Simulation summary

intermetallic IrCo8 in I4/mmm, no. 139, at a pressure of 16 GPa; PBEsol+SOC; electronic DOS in a window of about ±0.2 eV centered on the Fermi energy: 1.373 states/eV per atom; highest spin magnetic moment among all atomic sites: 1.473 μ_B; magnitude of the largest atomic orbital magnetic moment: 0.069 μ_B
Ca2Ir3As4 in P4mm, +1.5% uniaxial strain along [001]; HSE06 (remark: doubtful); electronic DOS in a window of about ±0.2 eV centered on the Fermi energy: 0.269 states/eV per atom
Sc2Pb3Ge in Pm; PBEsol (remark: doubtful: it relaxed to a cell whose proportions differ from the given one's by over 8%); electronic DOS in a window of about ±0.2 eV centered on the Fermi energy: 0.548 states/eV per atom
intermetallic Ti2ZnGa in P4/mmm, no. 123, +3.6% (001) biaxial strain; r2SCAN; electronic DOS in a window of about ±0.2 eV centered on the Fermi energy: 0.772 states/eV per atom; average band velocity magnitude at EF: 2.590 10⁵ m/s; elastic strain energy: 12.11 meV/atom; direction-averaged in-plane stress σip (positive for tension): 3.724 GPa
RhPtCuAl6 in P4mm; rSCAN; electronic DOS in a window of about ±0.2 eV centered on the Fermi energy: 0.409 states/eV per atom
intermetallic LaZn3Al in I4mm, no. 107, +0.8% [110] uniaxial strain; HSE06; electronic DOS in a window of about ±0.2 eV centered on the Fermi energy: 0.318 states/eV per atom
CuNi5Zn2 in I4/mmm; LDA; electronic DOS in a window of about ±0.2 eV centered on the Fermi energy: 1.118 states/eV per atom; highest spin magnetic moment among all atomic sites: 0.000 μ_B
titanium platinum selenide (Ti2PtSe6) in C2/m, no. 12, at a pressure of 6 GPa; r2SCAN; electronic DOS in a window of about ±0.2 eV centered on the Fermi energy: 0.135 states/eV per atom
orthorhombic copper germanium selenide; rSCAN; electronic DOS in a window of about ±0.2 eV centered on the Fermi energy: 0.129 states/eV per atom
Cu3 Pb1 S2 Se2 in Fmm2, no. 42; PBEsol; electronic DOS in a window of about ±0.2 eV centered on the Fermi energy: 0.527 states/eV per atom
S3 Sn2 Te3 Zr1 in P3m1, no. 156, -0.8% [11-20] uniaxial strain; mTASK; electronic DOS in a window of about ±0.2 eV centered on the Fermi energy: 0.147 states/eV per atom
platinum cobalt oxide (PtCoO2) in R-3m, no. 166; HISS; electronic DOS in a window of about ±0.2 eV centered on the Fermi energy: 0.053 states/eV per atom